Simulation summary

* gaseous GaMe(SH), name: methyl(sulfanyl)gallium: B2GP-PLYP-D3(BJ)//ωB97X-D3(BJ) (remark: not checked against measurements) vertical ionization energy 7.59 eV, adiabatic ionization energy 6.57 eV, vertical electron affinity 1.12 eV, adiabatic electron affinity 1.62 eV, anion vertical detachment energy 1.96 eV
* gaseous OsF5, name: osmium pentafluoride: PBE0-D3(BJ)//ωB97X-D3(BJ) (remark: not checked against measurements) vertical ionization energy 11.77 eV, adiabatic ionization energy 11.09 eV, vertical electron affinity 3.39 eV, adiabatic electron affinity 3.95 eV, anion vertical detachment energy 4.81 eV
* gaseous Ru(NMe2)3, name: tris(dimethylamido)ruthenium: B2GP-PLYP-D3(BJ)//ωB97X-D3(BJ) (remark: not checked against measurements) vertical ionization energy 7.13 eV, adiabatic ionization energy 5.93 eV, vertical electron affinity 0.55 eV, adiabatic electron affinity 0.67 eV, anion vertical detachment energy 0.63 eV
* gaseous BO, name: boron monoxide: r2SCAN-D4//ωB97X-D3(BJ) (remark: not checked against measurements) vertical ionization energy 13.28 eV, adiabatic ionization energy 13.28 eV, vertical electron affinity 2.25 eV, anion vertical detachment energy 2.33 eV
* gaseous SiMe3(SMe), name: (methanethiolato)trimethylsilane: ωB97M-V//ωB97X-D3(BJ) (remark: not checked against measurements) vertical ionization energy 8.65 eV, adiabatic ionization energy 8.33 eV
* gaseous SbF3, name: antimony trifluoride: PBE0-D3(BJ)//ωB97X-D3(BJ) (remark: not checked against measurements) vertical ionization energy 12.22 eV, adiabatic ionization energy 11.90 eV, adiabatic electron affinity 1.05 eV, anion vertical detachment energy 2.88 eV
* gaseous IrO2H, name: hydridodioxoiridium: CCSD(T)//ωB97X-D3(BJ) (remark: not checked against measurements) vertical ionization energy 10.91 eV, adiabatic ionization energy 10.85 eV, vertical electron affinity 1.25 eV, adiabatic electron affinity 1.76 eV, anion vertical detachment energy 1.92 eV
* gaseous GaBrI, name: bromoiodogallium: PBE0-D3(BJ)//ωB97X-D3(BJ) (remark: not checked against measurements) vertical ionization energy 8.52 eV, adiabatic ionization energy 7.63 eV, adiabatic electron affinity 3.05 eV
* gaseous In(EtCp)Me, name: (ethylcyclopentadienyl)(methyl)indium: ωB97M-V//ωB97X-D3(BJ) (remark: not checked against measurements) vertical ionization energy 6.42 eV, adiabatic ionization energy 5.62 eV, vertical electron affinity 1.10 eV, adiabatic electron affinity (the anion is rearranged) 1.81 eV, anion vertical detachment energy (the anion is rearranged) 2.50 eV
* gaseous CuCp, name: (cyclopentadienyl)copper: CCSD(T)//ωB97X-D3(BJ) (remark: not checked against measurements) vertical ionization energy 7.77 eV, adiabatic ionization energy 7.61 eV, vertical electron affinity 0.73 eV
* gaseous SnHCl2, name: dichlorohydridotin: CCSD(T)//ωB97X-D3(BJ) (remark: not checked against measurements) vertical ionization energy 9.17 eV, adiabatic ionization energy 8.21 eV, vertical electron affinity 2.59 eV, adiabatic electron affinity 3.28 eV, anion vertical detachment energy 3.76 eV
* gaseous Ta(NEtMe)2, name: bis(ethylmethylamido)tantalum: ωB97M-V//ωB97X-D3(BJ) (remark: not checked against measurements) vertical ionization energy 5.82 eV
* gaseous GaHBr, name: bromohydridogallium: B2GP-PLYP-D3(BJ)//ωB97X-D3(BJ) (remark: not checked against measurements) vertical ionization energy 8.43 eV, adiabatic ionization energy 7.35 eV, vertical electron affinity 1.43 eV, adiabatic electron affinity 1.99 eV, anion vertical detachment energy 2.41 eV
* gaseous MoBr(CO)3, name: bromotricarbonylmolybdenum: PBE0-D3(BJ)//ωB97X-D3(BJ) (remark: not checked against measurements) vertical ionization energy 8.71 eV, adiabatic ionization energy 8.37 eV, vertical electron affinity 3.05 eV, adiabatic electron affinity 3.47 eV, anion vertical detachment energy 3.80 eV
* gaseous CrOCl2, name: dichlorooxochromium: CCSD(T)//ωB97X-D3(BJ) (remark: not checked against measurements) vertical ionization energy 10.79 eV, vertical electron affinity 2.27 eV, adiabatic electron affinity 2.77 eV, anion vertical detachment energy 3.27 eV
* gaseous YCp2, name: bis(cyclopentadienyl)yttrium: r2SCAN-D4//ωB97X-D3(BJ) (remark: not checked against measurements) vertical ionization energy 4.79 eV, adiabatic ionization energy 4.79 eV, vertical electron affinity 0.38 eV, adiabatic electron affinity 0.47 eV, anion vertical detachment energy 0.48 eV
* gaseous SnMe3(NMe2), name: (dimethylamido)trimethyltin: B2GP-PLYP-D3(BJ)//ωB97X-D3(BJ) (remark: not checked against measurements) vertical ionization energy 7.60 eV, adiabatic ionization energy 6.98 eV
* gaseous BBr3(NCMe), name: (acetonitrile)tribromoboron: r2SCAN-D4//ωB97X-D3(BJ) (remark: not checked against measurements) vertical ionization energy 8.68 eV, adiabatic ionization energy 8.61 eV, vertical electron affinity 0.16 eV, adiabatic electron affinity 1.63 eV, anion vertical detachment energy 3.22 eV
* gaseous PtO(OH), name: hydroxooxoplatinum: PBE0-D3(BJ)//ωB97X-D3(BJ) (remark: not checked against measurements) vertical ionization energy 10.27 eV, vertical electron affinity 2.35 eV, adiabatic electron affinity 2.79 eV, anion vertical detachment energy 3.01 eV
* gaseous TeHI, name: hydridoiodotellurium: PBE0-D3(BJ)//ωB97X-D3(BJ) (remark: not checked against measurements) vertical ionization energy 8.40 eV, adiabatic ionization energy 8.42 eV, adiabatic electron affinity 1.99 eV
* gaseous RuOF3, name: trifluorooxoruthenium: PBE0-D3(BJ)//ωB97X-D3(BJ) (remark: not checked against measurements) vertical ionization energy 11.20 eV, adiabatic ionization energy 10.86 eV, vertical electron affinity 2.80 eV
* gaseous HfFCl, name: chlorofluorohafnium: ωB97M-V//ωB97X-D3(BJ) (remark: not checked against measurements) vertical ionization energy 8.08 eV, adiabatic ionization energy 7.66 eV, vertical electron affinity 0.94 eV, adiabatic electron affinity 1.11 eV
* gaseous SeH(OEt), name: ethoxohydridoselenium: CCSD(T)//ωB97X-D3(BJ) (remark: not checked against measurements) vertical ionization energy 9.14 eV, adiabatic electron affinity 0.51 eV, anion vertical detachment energy 2.09 eV
* gaseous Ga(NH2), name: amidogallium: PBE0-D3(BJ)//ωB97X-D3(BJ) vertical ionization energy 9.03 eV
* gaseous InOI, name: iodooxoindium: CCSD(T)//ωB97X-D3(BJ) (remark: not checked against measurements) vertical ionization energy 9.38 eV, adiabatic ionization energy (the cation is rearranged) 7.84 eV, adiabatic electron affinity 2.05 eV
* gaseous AsCl2(SH), name: dichloro(sulfanyl)arsine: r2SCAN-D4//ωB97X-D3(BJ) (remark: not checked against measurements) vertical ionization energy 9.75 eV, adiabatic ionization energy 9.51 eV, adiabatic electron affinity 1.94 eV, anion vertical detachment energy 3.25 eV
* gaseous InH3(C2H4), name: (ethylene)trihydridoindium: ωB97M-V//ωB97X-D3(BJ) (remark: not checked against measurements) vertical ionization energy 10.06 eV, adiabatic ionization energy (the cation is rearranged) 7.54 eV, adiabatic electron affinity 0.46 eV, anion vertical detachment energy 1.75 eV
* gaseous AlCl(OH2), name: aquachloroaluminium: CCSD(T)//ωB97X-D3(BJ) (remark: not checked against measurements) vertical ionization energy 8.42 eV, adiabatic ionization energy 7.59 eV, adiabatic electron affinity (the anion is in loosely held pieces) 0.24 eV, anion vertical detachment energy (the anion is in loosely held pieces) 0.68 eV
* gaseous SiMe2(OSiH3), name: dimethyl(siloxo)silicon: B2GP-PLYP-D3(BJ)//ωB97X-D3(BJ) (remark: not checked against measurements) vertical ionization energy 7.36 eV, adiabatic ionization energy 6.02 eV, vertical electron affinity 0.39 eV, adiabatic electron affinity 1.08 eV, anion vertical detachment energy 1.78 eV
* gaseous Hf(GeH3)Cl3, name: trichloro(germyl)hafnium: B2GP-PLYP-D3(BJ)//ωB97X-D3(BJ) (remark: not checked against measurements) vertical ionization energy 9.66 eV, adiabatic ionization energy 8.93 eV, vertical electron affinity 0.89 eV, adiabatic electron affinity 1.28 eV, anion vertical detachment energy 2.02 eV
* gaseous MoPhF5, name: pentafluoro(phenyl)molybdenum: ωB97M-V//ωB97X-D3(BJ) (remark: not checked against measurements) vertical ionization energy 9.80 eV, adiabatic ionization energy (the cation is rearranged) 7.89 eV, vertical electron affinity 3.37 eV, adiabatic electron affinity 3.97 eV
* gaseous [AlI3]2, name: aluminium triiodide dimer: r2SCAN-D4//ωB97X-D3(BJ) (remark: this method's mean absolute error is over its lab check's limit) vertical ionization energy 8.44 eV